Q: What does RPBE ΔSCF on r2SCAN+rVV10 geometries give for a surface Ir atom (bonded to O and 9 Ir, and to Zr of the adsorbate; 1.2 Å below the adsorbate-free surface's top heavy atom) beside intact adsorbed ZrCl4 on Ir(111), with a quarter layer of O in fcc hollows (2×2) (coverage 0.98 per nm²) (remark: its lab check passed, but had no case like this)?
A: The core-level Ir 4f7/2 binding energy (from the Fermi level, calibrated to one measured line) is 60.66 eV and the core-level Ir 4f7/2 binding-energy shift (relative to the substrate's own line) is -0.15 eV.